DFT results

- Hg6Zn5CdSe4Te8 (space group Fmm2): LDA calculated band gap 0.00 eV